Simulation summary

When adsorbed CHOH on Mo(110) with preadsorbed CH2CHCHCH2 at 1.8 per nm² (simulation cell of 1.12 nm² in the surface plane) is calculated with rev-vdW-DF2 (remark: this method missed its lab check on clean surfaces; an adsorbed state may be short-lived; the layer has a lower arrangement that the search missed), the change in adsorption energy from the clean surface (positive if weaker) is 0.09 eV.